First-principles data

With PET-MAD-S 1.6 (machine-learned potential), we obtain for SnSc₂Se₄ (space group I4̄m2, No. 119) a lowest zone-center optical phonon frequency (negative if imaginary) of 43.96 1/cm.

With SevenNet-0+D3(BJ) (machine-learned potential), we obtain for BiVC2 (space group P63mc) (-1.2% biaxial strain in the (0001) plane) (remark: doubtful: it relaxed to a cell whose proportions differ from the given one's by over 8%) a lowest zone-center optical phonon frequency (negative if imaginary) of -27.91 1/cm.

With PET-OMAD-S (machine-learned potential), we obtain for WMoAl₁₀ (space group P312, No. 149) a lowest zone-center optical phonon frequency (negative if imaginary) of 126.3 1/cm.

Calculations on a freestanding sheet of ZrCl (biaxial in-plane strain ε = +0.8%) with PBEsol yield a lowest zone-center optical phonon frequency (negative if imaginary) of 82.97 1/cm.